Compound & Symmetry & Method & Result \\
\hline
DyMg3 & Fm-3m, no. 225 & r²SCAN & dysprosium 5d density of states at the Fermi energy per eV per dysprosium atom 1.07 \\
Ba3Ho2Cu2PtO10 & C2/m, no. 12 & r²SCAN & bulk elastic modulus 119 GPa \\
CsAuUTe3 & Cmcm, no. 63 & r2SCAN+rVV10 & ΔE to next VB (same spin) 0.00 eV \\
MgNi3 & R-3m, no. 166 & r²SCAN & modulus of rigidity (G) 68.7 GPa; modulus of elasticity in tension 178 GPa; transverse contraction ratio 0.30; density ρ 6.62 g/cc; B 146 GPa; universal anisotropic index 0.26 \\
KSrLaBr6 & P-31c, no. 163 & r2SCAN+rVV10 shifted to the HSE06 gap & refractive index for 589 nm light polarised normal to the c axis 1.73; refractive index along the c axis at 589 nm 1.71 \\
GdIrCu & Imma, no. 74 & r²SCAN & Gd atomic magnetic moment μ(Gd) 7.10 Bohr magnetons; Ir atomic magnetic moment μ(Ir) -0.15 Bohr magnetons \\
half-Heusler lithium zinc antimonide & - & GW (G₀W₀@r2SCAN) & computed smallest direct gap 1.63 eV; Z(VBM) 0.78; CBM quasiparticle weight Z 0.79; computed Eg (with SOC) 1.32 eV; computed lowest direct energy gap with spin–orbit effects 1.42 eV \\
cubic perovskite cesium cadmium tribromide & - & r2SCAN+rVV10 & Cs 5p electron count per atom (filled states) 6.0; band center ε_5p − E_VBM of occupied Cs states -6.47 eV; Cd 4d electron count per atom (filled states) 10; band center ε_4d − E_VBM of occupied Cd states -7.29 eV; Br 4p electron count per atom (filled states) 5.7; band center ε_4p − E_VBM of occupied Br states -1.17 eV \\
Ca4TlPb3 & P4/mmm, no. 123 & r²SCAN & Im ε_inter at ħω = 3 eV 7.4; Im ε_inter at ħω = 5 eV 5.7 \\
Rb2BaUSe4 & P2/m & r2SCAN+rVV10 & depth of the opposite-spin VBM below the overall VBM 0.94 eV; energy separation between the spin-up and spin-down conduction band minima 0.99 eV \\
Y2PdPt & P2_1/m, no. 11 & r²SCAN & lightness in the CIE L*a*b* color space 73; a* 1; CIELAB yellow-blue coordinate b* 0.00; chroma in the CIE L*a*b* colour space 1 \\
Na4Ag3BaF12 & Im-3, no. 204 & r²SCAN & μ0M 0.13 T \\